formula & symmetry & functional & result \\
\hline
cubic cobalt digermanide (CoGe$_{2}$) & Fm$\bar{3}$m & RPA@r²SCAN & formation energy per atom 0.0 eV atom⁻¹ \\
tetragonal CoNiTa$_{4}$ & I422 & HSE06 hybrid DFT & cell volume per atom 15 Å³ per atom \\